DFT results

formula  symmetry  case  method  result
SbBO3  P-1  sheet, 1 layer  HSE06+D3(BJ)  conduction band minimum below the vacuum level 2.04 eV
hafnium disilicide (HfSi2)  C2/c  Sb_Si (next to 4 Hf and 4 Si), 1 in 20  r2SCAN+D3(BJ)-ATM+SOC  electronic DOS in a window of about ±0.4 eV centered on the Fermi energy 0.287 states/eV per atom